crystal  system  theory  remark  result
unsupported (111) nanosheet comprising 6 cationic layers of m-Hf0.5Zr0.5O2 (P21/c)  Hf and Zr in alternate planes, bare, doped with 1 Ti for Hf per 49 Å² cell, dopants in the outermost cation layer  one-shot HSE06 on r²SCAN+rVV10 orbitals and geometries  not checked against measurements  solution energy (taking up rutile TiO2 and giving off monoclinic HfO2) -0.053 eV per Ti
Pca2_1 ZrO2 (111) slab in vacuum (6 cation layers)  polar axis c, with 1 × (OH⁻ added on the positive face and H⁺ added on the negative face), doped with 1 Ti for Zr per 46 Å² cell, dopants in the outermost cation layer at the polarization's positive face  r²SCAN+rVV10  not checked against measurements  solution energy (taking up rutile TiO2 and giving off monoclinic ZrO2) 0.097 eV per Ti